Simulation summary

Calculations on CsTlCu2Cl4 (I222, #23) with DFT-PBEsol yield a hole effective mass mh* harmonically averaged over directions of 2.077 m_0, a Voigt–Reuss–Hill shear modulus of 2.85 GPa, a VRH Young's modulus of 7.81 GPa, a νH of 0.369 and a vL (polycrystal) of 1.798 km/s.

With r2SCAN+SOC, we obtain for ZrSn3S5BrTe2 (Cm, #8) (short dopant–dopant distance) (remark: doubtful: it includes the strain energy of another functional's geometry) a pair interaction energy (negative = attractive) of -0.069 eV.

Calculations on BiSbSi2O7 (C2, #5) with TPSS yield an average volume per atom of 13.8 Å³ per atom.

With DFT-r2SCAN, we obtain for a neutral K vacancy (6-fold site) in K3Cu2O4 (Cmcm) (36-atom cell, from the pure elements) a formation energy of 2.16 eV.

Calculations on a (001) film of NbV2Ga2 (about 10 Å thick ({110} on the underlying tetragonal axes)) with HSE12s (remark: doubtful) yield a work function of 3.06 eV.

Calculations on YTiCu5Pd (Pmm2, #25) with DFT (LDA) (remark: doubtful: it includes the strain energy of another functional's geometry) yield a formation enthalpy of -0.21 eV/atom.

Calculations on CoCrP2 (Pmc21) with DFT-PBEsol yield a bulk elastic modulus of 207 GPa.

Calculations on SrPd2InSi(100) surface (P4/nmm, #129) (8.7 Å thick) with CHGNet 0.3.0 (machine-learned potential) yield a γ_surf of 0.52 J/m².